Computed values

Compound, Space group, Case, Method, E_surf [J/m2]
L12 SnPd3, -, (221) face, r²SCAN, 1.43
MnFe2Si, Fm-3m, (110) face, r²SCAN, 2.29
Bi4Pt4Ba3, Immm, (114) face, r²SCAN, 0.49
Al12InSc11N24, Pm, (13-1) face, r²SCAN, 1.73
Al31InSb16P16, C2, (101) face, r²SCAN, 0.97
SrAg2SiS4, I-42m, (100) surface, r2SCAN+rVV10, 0.47
Ti(CO3)2, R-3, (0001) surface, r2SCAN+rVV10, 0.13
defect chalcopyrite cadmium indium telluride, I-4, (101) face, r2SCAN+rVV10, 0.46
Ir2YSi2, I4/mmm, (104) face, r²SCAN, 1.91
Al11La, I4_1/amd, (211) face, r²SCAN, 0.93
Ga8Ni3Ca3, Immm, "(100) face, spin polarization neglected", r²SCAN, 1.12
BeAg2SiTe4, I-4, "(101) face, alternate slab termination", r2SCAN+rVV10, 0.47